Calculated properties

When LaAl2Ge2(11-20) surface [#164] (6.4 Å film) is calculated with DFT (LDA) (remark: doubtful: it includes the strain energy of another functional's geometry), the surface energy γ is 1.1 J/m².